## monoclinic hafnia (No. 14), O vacancy complexed with H at an interstitial site, defect charge -1, O site with CN = 4, C1 point symmetry
PBEsol at r²SCAN's lattice results
length of the shortest H–Hf bond at the defect center: 1.994 Å

## HfZrO4 (Pc), vacancy of O next to interstitial H, polar orthorhombic phase, Hf and Zr in alternate (001) planes, charge +1, at a 3-fold site of O, C1 symmetry
HSE06 at r²SCAN's lattice results
remark: the H fills the vacancy; the structure may be metastable in r2SCAN
length of the shortest H–Hf bond at the defect center: 2.107 Å